BAl2As3 in No. 156 was studied in HSE06@PBE, where its calculated minimum vertical band gap equals 1.105 eV.
K2LiBiCl6 in P4/mmm was studied in PET-OMat-S (machine-learned potential) (remark: without LO-TO splitting), where its ω_max(Γ) equals 245 1/cm.